[HSE06] Ru3Pt2Ag intermetallic (Cm, no. 8), (010) slab, 6.8 Å thick film (remark: doubtful: it includes the strain energy of another functional's geometry): surface energy = 2.22 J/m²
[r2SCAN] La2Sb (Pnma), (010) surface, 10.1 Å film: surface energy = 0.80 J/m²
[r²SCAN+rVV10] Y3RhNi intermetallic (P21/m, no. 11), (010) slab, 3.9 Å thick film: surface energy = 1.19 J/m²
[PET-OMat-S (machine-learned potential)] Ba2Y2Bi2S (I4/mmm), (100) surface, 10.3 Å film: surface energy = 0.42 J/m²
[PET-OMat-S (machine-learned potential)] Mg2AgInS4 (Cm), (010) surface, 10.1 Å film: surface energy = 0.42 J/m²
[PBEsol] Pd5Ni7 (C2/m), (100) surface, 5.8 Å film: surface energy = 1.98 J/m²
[PET-OMAD-S (machine-learned potential)] In2Al3P5 (R3m), (11-20) surface, 8.0 Å film: surface energy = 0.82 J/m²
[PBEsol] SrNi4In2 (I4/mcm), (100) surface, 7.8 Å film: surface energy = 1.27 J/m²
[r²SCAN+D4] copper indium oxide CuInO3 (R3m, no. 160), (11-20) slab, 6.8 Å thick film (remark: doubtful: the reference from which the result counts may be unsound): surface energy = 1.24 J/m²
[r2SCAN] CCrNNb(11-20) slab (R3m, no. 160), 9.2 Å thick film (remark: doubtful): surface energy = 2.82 J/m²
[PET-MAD-S 1.6 (machine-learned potential)] Cs2PbSbH (P21/m), (010) surface, 13.9 Å film: surface energy = 0.33 J/m²
[HISS] BiNSr2Zn(010) slab (P21/m, no. 11), 8.4 Å thick film (remark: doubtful: it includes the strain energy of another functional's geometry): surface energy = 0.75 J/m²
[PBEsol] Ni3Al2 intermetallic (Fdd2, no. 43), (100) slab, 4.2 Å thick film: surface energy = 2.12 J/m²
[PET-OMat-S (machine-learned potential)] Pt2AgZn2 intermetallic (P4/mbm, no. 127), (100) slab, 7.3 Å thick film: surface energy = 1.38 J/m²
[r2SCAN] RbAmO2F2 (R-3m), (11-20) surface, 4.2 Å film: surface energy = 0.26 J/m²
[r2SCAN] Sc2ZrO (Cmmm), (100) surface, 7.2 Å film: surface energy = 1.30 J/m²
[MEAM (force field)] CoPt2 intermetallic (Cmcm, no. 63), (001) slab, 3.8 Å thick film: surface energy = 2.28 J/m²
[WC] calcium nitride Ca3N2 (P-3m1, no. 164), (10-11) slab, 14.8 Å thick film (remark: doubtful: it includes the strain energy of another functional's geometry): surface energy = 0.74 J/m²
[PBEsol] Cd4S3Te (R3m), (11-20) surface, 6.3 Å film: surface energy = 0.36 J/m²
[WC] manganese chromium tungsten oxide MnCr2WO8 (Cmmm, no. 65), (100) slab, 9.5 Å thick film (remark: not the ground state; doubtful: it includes the strain energy of another functional's geometry): surface energy = 1.18 J/m²
[HSE06] Sr2PdIn2Sn4 intermetallic (I4/mmm, no. 139), (101) slab, 5.7 Å thick film (remark: doubtful: it includes the strain energy of another functional's geometry): surface energy = 0.48 J/m²
[PET-OMAD-S (machine-learned potential)] lanthanum rhodium germanide LaRh4Ge2 (P42/mnm, no. 136), (001) slab, 9.7 Å thick film: surface energy = 1.86 J/m²
[HSE06] hafnium sulfide HfS2 (Fd-3m, no. 227), (001) slab, 7.7 Å thick film: surface energy = 0.56 J/m²
[HSE12s] hafnium titanium silicide HfTi2Si2 (P4/mbm, no. 127), (100) slab, 10.3 Å thick film (remark: doubtful: it includes the strain energy of another functional's geometry): surface energy = 2.59 J/m²